DFT results

compound; symmetry; system; method; result
CuPt-ordered Ga₂PAs; -; (112̄0) face, film thickness 3.9 Å; WC; valence band maximum below the vacuum level 5.43 eV
TaNb₃O₈ (tantalum niobium oxide); Cmmm, #65; (010) face, film thickness 7.0 Å; GGA-PBEsol; computed band-gap energy 0.00 eV